Calculated properties

## Li2MgSi [F-43m, cubic], Pb_Li defect (next to 4 Li and 4 Si), site fraction 1/32
HSE results
remark: doubtful
total magnetic moment per cell: 0.250 μ_B
largest on-site spin moment: 0.021 μ_B

## Ni2SiO4 [Fd-3m], As substituting for Si, 1 in 8
HLE16 results
total magnetic moment per cell: 31 μ_B
largest on-site spin moment: 1.483 μ_B